DFT results

monoclinic Ga2O3, Ca_Ga–Ga_i pair, net charge +1, electron spin 1/2, host Ga site with 6 bonds to O averaging 2.00 Å, symmetry close to C1 by DD-PBE0 on HSE06 geometries (remark: this charge is never the stable one) -> spin population summed over all Ca atoms 0.00 electrons, spin population summed over all Ga atoms 0.51 electrons, spin population summed over all O atoms 0.49 electrons
monoclinic HfO2, Ca_Hf–Nb_Hf pair, q = 0, S = 1/2, approximately C1 symmetry by r²SCAN on HSE06 geometries (remark: this charge is never the stable one) -> spin population summed over all Ca atoms 0.00 electrons, spin population summed over all Hf atoms -0.04 electrons, spin population summed over all Nb atoms 0.00 electrons, spin population summed over all O atoms 1.04 electrons
wurtzite GaN (space group P63mc), Ca on Ga's site next to Ge on Ga's site, charge +1, spin 1/2, about C1 symmetry by PBEsol on HSE06 geometries -> spin population summed over all Ca atoms 0.03 electrons, spin population summed over all Ga atoms 0.00 electrons, spin population summed over all Ge atoms 0.00 electrons, spin population summed over all N atoms 0.97 electrons
cubic Y2O3 (space group Ia-3), Ca on Y's site next to N on O's site, charge +2, spin 1, on the Y site with 6 O at a mean 2.28 Å, about C1 symmetry by DD-PBE0 on HSE06 geometries -> spin population summed over all Ca atoms 0.02 electrons, spin population summed over all N atoms 1.32 electrons, spin population summed over all O atoms 0.62 electrons, spin population summed over all Y atoms 0.04 electrons